thermal atomic layer deposition of Ru on Ru(0001) using Ru(CH2CHCHCH2)(CO)3, NH3 and H2, pulsed in that order (doses: 10 Pa for 2 s then 100 Pa for 10 s then 100 Pa for 10 s, with 5 s purges) was studied in a mean-field microkinetic model on RPBE//rev-vdW-DF2 (worse than guessing on published processes) (remark: this model missed its lab check; the precursor already loosens a ligand as it lands; the model has no sink for the precursor's carbon, so any that stays limits growth; no growth of Ru, with solid C favoured; that may be false, as this functional puts deposition too far uphill), where its net growth per cycle of ruthenium at a deposition temperature of 100 °C equals 0.00 atoms/nm².